Simulation summary

reaction Ru(acac)3* → Ru(acac)2* + acac* on Ru(0001) precovered with 3.8 NH per nm², 1.59 nm² cell, acac: acetylacetonate
functional: rev-vdW-DF2
remark: this method missed its lab check on clean surfaces' barriers; the barrier may be too high, as the path starts above the reactants' lowest state; DFT didn't follow the whole path; the clean surface's value is doubtful
change in apparent activation energy relative to the clean surface, both measured from the gas phase: 1.19 eV

*MoCl$_{5}$ → *MoCl$_{4}$ + *Cl on Mo(110) predosed with hydrogen to 10.7 atoms nm⁻², A = 1.12 nm²
functional: RPBE//rev-vdW-DF2
remark: the saddle has no imaginary mode on a rigid slab; the layer rearranges into a higher form than its reference, and a lower one may exist; the clean surface's value is doubtful
change in apparent activation energy relative to the clean surface, both measured from the gas phase: 1.77 eV

reaction Rh(CO)* → Rh* + CO* on Rh(111) precovered with 9.9 AlCl per nm², A = 1.01 nm²
functional: r²SCAN+rVV10//rev-vdW-DF2
remark: the same calculation in rev-vdW-DF2 missed its lab check on clean surfaces' barriers; the slab's lower magnetic state isn't used
change in apparent activation energy relative to the clean surface, both measured from the gas phase: 1.21 eV